First-principles data

## bare monoclinic ZrO2(001), surface Zr atom (bonded to 4 O, and to O of the adsorbate; 0.8 Å below the adsorbate-free surface's top heavy atom) beside reacted EtOH (split into C2H5O (on Zr) and H (on O)), coverage 0.93 per nm²
PBEsol ΔSCF on r2SCAN+rVV10 geometries results
remark: its lab check passed, but had no case like this; the surface is metastable, as it has a lower form; other products may be lower; less sure for a transition metal in a compound
core-level Zr 3d5/2 binding-energy shift (relative to the substrate's own line): -0.31 eV

## surface-fluorinated (1̄11)-oriented monoclinic HfO₂ (fluorine areal density 18.3 nm⁻²), Zr atom (bonded to 4 Cl, and to 3 F of the surface) of intact adsorbed ZrCl4, surface coverage 0.76 nm⁻²
HSE06 ΔSCF on r2SCAN+rVV10 geometries results
remark: not checked against measurements; the surface is metastable, as it has a lower form; partly dissociated, with a bond stretched by over 18%; less sure for a transition metal in a compound
core-level Zr 3d5/2 binding-energy shift (relative to Zr bonded to 4 Cl in gaseous ZrCl4): -0.43 eV

## bare (0001) face of beta-Si₃N₄, Zr atom (bonded to 3 N and C, and to 3 N of the surface) of intact adsorbed ZrCp(NMe2)3, surface coverage 0.67 nm⁻²
PBEsol ΔSCF on r2SCAN+rVV10 geometries results
remark: not checked against measurements; the surface is metastable, as it has a lower form; partly dissociated, with a bond stretched by over 18%; less sure, as electrons probably drifted into a level that the hole pulls down; less sure for a transition metal in a compound
core-level Zr 3d5/2 binding-energy shift (relative to Zr bonded to 3 N and 5 C in gaseous ZrCp(NMe2)3): 1.63 eV